DFT results

| Formula | Symmetry | Functional | Computed band gap [eV] |
|---|---|---|---|
| hexagonal Cu₃Ta₇O₁₉ | P6₃/m, #176 | hybrid DFT (HSE06) | 2.51 |
| orthorhombic K₂C₆ON₈ | Fddd, #70 | hybrid DFT (HSE06) | 3.27 |
| tetragonal Cr₁₇FeSi₃₆ | P4/mmm, #123 | DFT (r2SCAN) | 0.00 |
| hexagonal RbSnSb | P6₃mc, #186 | hybrid DFT (HSE06) | 0.67 |
| orthorhombic Pb₂ZnSeF₄ | Pmn2₁, #31 | DFT (r2SCAN) | 2.58 |
| C2F4 | P21/c | DD-RSH-CAM | 10.02 |
| double perovskite Sr₂ScNbO₆ | P2₁/c, #14 | G0W0 with spin-orbit coupling | 5.09 |
| monoclinic AgAuSc₂O₄ | P2/m, #10 | DD-r2SCANH with spin-orbit coupling | 3.43 |